the reaction Hf(HN(CH3)2)(N(CH3)2)3(NH2)* → Hf(N(CH3)2)3(NH2)* + HN(CH3)2* on Hf/N-terminated HfN(100) was studied in optB88-vdW//rev-vdW-DF2 (remark: this method puts whole depositions too far uphill), where its reaction energy E_rxn, non-interacting separate adsorbates equals -0.72 eV.
A Sc_Mo center in hexagonal MoTe₂ was studied in DD-RSH-CAM (remark: this method missed its lab check), where its maximum stable charge state equals 0.00 e and its lowest stable charge state q equals -2 e.